First-principles data

formula & space group & case & functional & remark & result \\
\hline
barium platinum indium oxide Ba2PtInO6 & Fm-3m & N(O), site fraction 1/24 & r²SCAN+D3(BJ)-ATM & - & substitution energy 4.13 eV \\
Pt-Au-Zn compound Pt3AuZn2 & P4/mmm & (110) face, 4.0 Å thin film & PET-MAD-S 1.6 (machine-learned potential) & - & surface energy 1.63 J/m2 \\
Cs3H2F(110) slab & I4/mmm & 9.2 Å thin film & r²SCAN & - & electron affinity 0.32 eV \\
Pt2ZrS2Te4 & P3m1 & neutral V(S) (site 2 of 2), vs. pure elements, 36 atoms/cell & vdW-DF2 & doubtful: it includes the strain energy of another functional's geometry & formation energy 1.31 eV \\